DFT results

CuHg2AlTe4 [Pmn21]
functional: r²SCAN+rVV10
theoretical minimum direct band gap with spin-orbit coupling: 0.33 eV

PbZr3O4F6 [Fm-3m]
functional: r2SCAN
theoretical minimum direct band gap with spin-orbit coupling: 3.61 eV

RuAsTe [P21/c]
functional: r2SCAN
theoretical minimum direct band gap with spin-orbit coupling: 1.33 eV

cotunnite-type tin dichloride [Pnma]
functional: r²SCAN+rVV10
theoretical minimum direct band gap with spin-orbit coupling: 3.54 eV
lab value: band gap 3.9 eV

ordered Sn0.25Ge0.75Te [Pmn2_1]
functional: r²SCAN+rVV10
theoretical minimum direct band gap with spin-orbit coupling: 0.49 eV

gold(III) phosphate (AuPO4) [C2/c]
functional: r2SCAN
theoretical minimum direct band gap with spin-orbit coupling: 2.28 eV

Cu3TaSe3S [R3m]
functional: r2SCAN
theoretical minimum direct band gap with spin-orbit coupling: 2.26 eV

Ag2HgSnSe3S [Cm]
functional: r²SCAN+rVV10
theoretical minimum direct band gap with spin-orbit coupling: 0.09 eV